First-principles data

Q: What does PET-OMat-S (machine-learned potential) give for Cd3PbTe4 (space group Amm2)?
A: The ΔHf is -0.4 eV per atom.